gaseous VCl3(SH)⁻, triplet, anion of: trichloro(sulfanyl)vanadium
functional: ωB97X-D3(BJ)
r(V-Cl) (center to ligand): 2.240 Å
distance between V and S: 2.296 Å
minimum Cl-V-Cl angle: 110 degrees
maximum Cl-V-Cl angle: 111 degrees
narrowest Cl–V–S angle: 103 degrees
max. bond angle Cl-V-S: 111 degrees